Simulation summary

Within PBEsol on HSE06 geometries, Pd on Si's site in 4H-SiC in P63mc (4H polytype, charge -2, spin 1, on the hexagonal site of Si, about C3v symmetry, nucleus: C with 4 Si at 1.87 to 1.90 Å, 4.77 Å from the atom with the most spin, mean of 6 alike) (remark: the ground state is unsure) is found to have an A_iso(¹³C) of 9.17 MHz, a b(¹³C) (where A∥ = a + 2b) of 1.64 MHz and a Voronoi atomic spin population ρ of 0.031 electrons.

Within DD-PBE0 on HSE06 geometries, a V_C-Sn_C pair in cubic diamond (carbon) (charge -1, spin 1/2, about C2h symmetry, nucleus: C with 4 C at 1.54 to 1.55 Å, 2.41 Å from the atom with the most spin, mean of 4 alike) is found to have an A_iso(¹³C) of 10.3 MHz, a b(¹³C) (where A∥ = a + 2b) of 1.77 MHz and a Voronoi atomic spin population ρ of 0.013 electrons.